First-principles data

MgZrPdAl in F-43m (on the lattice of MgZrPdZn) was studied in MS2, where its density of states within about 0.2 eV of the Fermi energy equals 0.424 states/eV per atom and its Fermi-surface average of vF equals 5.236 10⁵ m/s. Within LDA, OsPt5 in Cmmm is found to have a density of states within about 0.2 eV of the Fermi energy of 1.320 states/eV per atom. Within r2SCAN, AlSnS2 in R-3m is found to have a density of states within about 0.2 eV of the Fermi energy of 0.161 states/eV per atom, a Fermi-surface average of vF of 9.424 10⁵ m/s, a direction-averaged ωp of 4.486 eV, an ωp (basal plane) of 5.072 eV, an ωp ∥ c of 2.988 eV and a mean ρ0 × λ over crystal directions of 25.16 10⁻¹⁶ Ω m². B19 MoIr in Pmma (+1% biaxial strain in the (001) plane) was studied in HSEsol+SOC, where its density of states within about 0.2 eV of the Fermi energy equals 0.518 states/eV per atom, its Fermi-surface average of vF equals 6.393 10⁵ m/s, its ΔE vs. the undeformed cell equals 6.773 meV per atom and its average in-plane stress (tensile positive) equals 7.543 GPa. Within r2SCAN-L, Ti3Zr in P-6m2 (at the lattice parameters of Sc3Zr) is found to have a density of states within about 0.2 eV of the Fermi energy of 1.471 states/eV per atom and a Fermi-surface average of vF of 2.029 10⁵ m/s. Within r2SCAN+rVV10, VTiCN in R3m is found to have a density of states within about 0.2 eV of the Fermi energy of 0.410 states/eV per atom and a Fermi-surface average of vF of 4.393 10⁵ m/s. Within HSE06, MgAlIn2 in I-4m2 (under biaxial strain of -3% in the (001) plane) is found to have a density of states within about 0.2 eV of the Fermi energy of 0.350 states/eV per atom, a Fermi-surface average of vF of 13.90 10⁵ m/s and an average in-plane stress (tensile positive) of -2.869 GPa. Within PBEsol, BaLaAu2Sn2 in P-3m1 (under uniaxial strain of +0.5% in the [0001] direction) is found to have a density of states within about 0.2 eV of the Fermi energy of 0.449 states/eV per atom, a ΔE vs. the undeformed cell of 0.031 meV per atom and a uniaxial stress σ (positive in tension) of 0.186 GPa. Within vdW-DF-cx, MgRh2NiC in P4/mmm is found to have a density of states within about 0.2 eV of the Fermi energy of 0.273 states/eV per atom. Within HSE06, Zr3Ti3Ge2As in P-62m (under biaxial strain of -1% in the (0001) plane) is found to have a density of states within about 0.2 eV of the Fermi energy of 0.196 states/eV per atom, a ΔE vs. the undeformed cell of 2.895 meV per atom and an average in-plane stress (tensile positive) of -2.750 GPa. Ta4Mo3 in P6/mmm (at the lattice parameters of Ta4Cr3) was studied in rVV10, where its density of states within about 0.2 eV of the Fermi energy equals 0.918 states/eV per atom. LaCuNiP2 in I-4m2 was studied in HSE06 (remark: doubtful: it relaxed to a cell whose proportions differ from the given one's by over 8%), where its density of states within about 0.2 eV of the Fermi energy equals 0.166 states/eV per atom. BaLuPd2P2 in P-3m1 (at the lattice parameters of BaLaPd2P2) was studied in r2SCAN, where its density of states within about 0.2 eV of the Fermi energy equals 0.212 states/eV per atom, its direction-averaged ωp equals 3.697 eV, its ωp (basal plane) equals 4.519 eV, its ωp ∥ c equals 0.394 eV, its mean ρ0 × λ over crystal directions equals 27.37 10⁻¹⁶ Ω m² and its ab-plane ρ × λ equals 18.32 10⁻¹⁶ Ω m². Within r2SCAN, SrScIr4 in F-43m is found to have a density of states within about 0.2 eV of the Fermi energy of 0.874 states/eV per atom, a Voigt–Reuss–Hill shear modulus of 51.72 GPa, a VRH Young's modulus of 142.6 GPa, a C11 of 243.1 GPa, a C12 of 171.9 GPa and a C44 of 66.42 GPa. Within r2SCAN, NbVAu2 in P4/mmm (-0.75% biaxial strain in the (110) plane) is found to have a density of states within about 0.2 eV of the Fermi energy of 1.042 states/eV per atom, a Fermi-surface average of vF of 3.458 10⁵ m/s, a ΔE vs. the undeformed cell of 0.593 meV per atom and an average in-plane stress (tensile positive) of -1.451 GPa. SnPbGe3Si3 in Pm (+2% biaxial strain in the (001) plane, other dimensions held) was studied in OFR2, where its density of states within about 0.2 eV of the Fermi energy equals 0.050 states/eV per atom. Si4C3Ge in P-43m (under biaxial strain of -1.5% in the (001) plane) was studied in PBEsol+D3(BJ) (remark: doubtful: the k-mesh, or the interpolation on it, may be too coarse), where its density of states within about 0.2 eV of the Fermi energy equals 0.149 states/eV per atom. Mo3AlGa2Sb3 in Fmm2 (under biaxial strain of -0.8% in the (100) plane) was studied in r2SCAN, where its density of states within about 0.2 eV of the Fermi energy equals 0.101 states/eV per atom, its ΔE vs. the undeformed cell equals 2.618 meV per atom and its average in-plane stress (tensile positive) equals -3.131 GPa. Within LDA, Hg2Cd3 in C2/m is found to have a density of states within about 0.2 eV of the Fermi energy of 0.297 states/eV per atom. Within vdW-DF3-opt1, LiNiP in P4/nmm is found to have a density of states within about 0.2 eV of the Fermi energy of 0.685 states/eV per atom. AlB2-type VB2 in P6/mmm (+3% shear strain between [0001] and [1-100]) was studied in LDA (VWN), where its density of states within about 0.2 eV of the Fermi energy equals 0.410 states/eV per atom and its Fermi-surface average of vF equals 4.865 10⁵ m/s. Al2Sn2Se3S in Fmm2 was studied in HSE06, where its density of states within about 0.2 eV of the Fermi energy equals 0.239 states/eV per atom. IrNiSi2 in Pmm2 was studied in HSE06, where its density of states within about 0.2 eV of the Fermi energy equals 0.210 states/eV per atom and its Fermi-surface average of vF equals 7.041 10⁵ m/s. CoPdNi2 in R3m (+2.4% biaxial strain in the (0001) plane, other dimensions held) was studied in PBEsol, where its density of states within about 0.2 eV of the Fermi energy equals 1.305 states/eV per atom, its Fermi-surface average of vF equals 2.645 10⁵ m/s, its spin polarisation in the vicinity of the Fermi level equals -71.56 %, its largest on-site spin moment equals 1.876 μ_B, its ΔE vs. the undeformed cell equals 20.26 meV per atom and its average in-plane stress (tensile positive) equals 10.77 GPa.